Simulation summary

We ran r2SCAN+rVV10 on benzaldehyde adsorbed on hydroxylated monoclinic HfO2(-111), with 2.3 terminal OH and 2.3 bridging OH per nm² (associative (non-dissociative) adsorption at 0.76 nm⁻²) and found that its length of the shortest adsorbate-to-surface O-Hf bond is 2.28 Å, its largest change in C-C bond length on adsorption is -0.026 Å, its largest C-O bond length change upon adsorption is 0.021 Å and its largest C-H bond length change upon adsorption is -0.010 Å.